First-principles data

a-In–Ga–Zn–O with cation ratio In:Ga:Zn = 1:4:1, O atom (bonded to 3 Ga at 1.86 to 1.99 Å), melt-quench model no. 5, without defects / r²SCAN with semicore states (remark: such values missed their lab check; a learned potential made the glass) / ¹⁷O quadrupolar coupling constant C_Q: 5.51 MHz
Si–N bond cleavage in Si(OH)$_{2}$F-NHSiH$_{3}$ (a silicon nitride cluster model) by HF$_{2}$⁻ with NH$_{4}$⁺ in aqueous solution, 3 extra explicit H2O, [preassociated etchant] = 1 M, associative mechanism / ωB97M-V/SMD//B3LYP-D4 (remark: this method missed its lab check) / ΔE$_{elec}$ of the reactant complex vs. separated reactants: -42.6 kJ/mol / electronic energy of the first transition state (Si-F bond formation) relative to the separated reactants: -35.5 kJ/mol / relative electronic energy of the first intermediate (adduct, separated reactants = 0): -63.5 kJ/mol / electronic energy of the second transition state (hydrogen transfer) with respect to the isolated reactants: -48.6 kJ/mol / electronic energy of the adduct intermediate IM2 with respect to the separated reactants: -83.8 kJ/mol / E$_{elec}$(TS3, Si–N cleavage) − ΣE_elec(isolated reactants): -76.3 kJ/mol
a-In–Ga–Zn–O with cation ratio In:Ga:Zn = 2:3:1, O atom (bonded to 2 In, 1 Ga and 1 Zn; 3.61 Å from the defect) at an O vacancy with one H 4.2 Å away (charge -1; as H on metal; the missing O was bonded to 2 In and 2 Ga; the metals nearest to the vacant site are In at 1.6 Å, Zn at 1.8 Å, Ga at 1.9 Å, Ga at 3.1 Å and Ga at 3.6 Å) / HSE06 on r²SCAN geometries (remark: such values missed their lab check; a learned potential made the glass; it may ionize in a larger cell; metals trap two of the electrons, and in HSE06 such forms are almost never as stable as charge +1) / ¹⁷O quadrupolar coupling constant C_Q: -3.35 MHz
β-Si$_{3}$N$_{4}$(0001) functionalized with NH$_{2}$ at 6.0/nm² and NH at 6.0/nm², band of the N-H stretch of NH bonded to two Si (one mode per cell) at the reacting site before the step N-HfCl(NH2)2* + NH3 → N-Hf(NH2)3* + HCl (earlier: HfCl4 binds at N-H and loses Cl as HCl, then NH3 replaces the grafted group's Cl with NH2, releasing HCl (twice)), slab model with a cell area of 1.5 nm² / DFT (PBEsol) (remark: such values missed their lab check in r2SCAN+rVV10) / harmonic vibrational wavenumber ν̃: 3309 1/cm
migration of the F atom deeper into IrSi at its Si-terminated (011) surface, with b < a < c, the weakest-bound member of an adsorbed layer of F at 5.1 atoms/nm² (4 per cell), the others staying on the surface, from the most stable site in the first 2.15 Å beneath the surface to the most stable site 2.15–4.3 Å beneath it / RPBE on rescaled rev-vdW-DF2 geometries (remark: not checked against measurements; a host atom moved far off its site; a whole plane shifted sideways, so it may depend on the slab's size) / overall activation barrier E$_{a}$ (not ZPE-corrected): 1.49 eV
HZO in Pc, W substitutional on Hf complexed with an Y substitutional on Hf, polar orthorhombic phase, Hf and Zr in alternate (001) planes, charge -1, spin 1, about C1 symmetry, nucleus: Hf with 7 O at 2.05 to 2.25 Å, 3.53 Å from the atom with the most spin / r²SCAN on HSE06 geometries / atomic spin population (Voronoi partitioning): 0.003 electrons
wurtzite GaN in P63mc, Ag on Ga's site, charge 0, spin 1, about Cs symmetry / r²SCAN on HSE06 geometries / total net spin on silver atoms: 0.45 electrons / total net spin on gallium atoms: 0.00 electrons / total net spin on nitrogen atoms: 1.55 electrons
low-density amorphous InGaZnO$_{4}$ (4.75 g/cm³), O atom (neighbours Ga at 1.83 Å (which has 4 O), Zn at 1.88 Å (4 O), In at 2.26 Å (5 O); 3.76 Å from the defect) at an O vacancy holding two H (charge 0; as two H on metals; the missing O was bonded to 1 In and 3 Zn; nearest metals Zn at 1.8 Å, In at 1.9 Å, Zn at 2.0 Å, Zn at 3.2 Å and Zn at 3.2 Å) / r²SCAN ΔSCF (remark: not checked against measurements; a learned potential made the glass; includes a lasting rearrangement of the glass) / O 1s BE shift vs. mean O BE of the defect-free film: -0.86 eV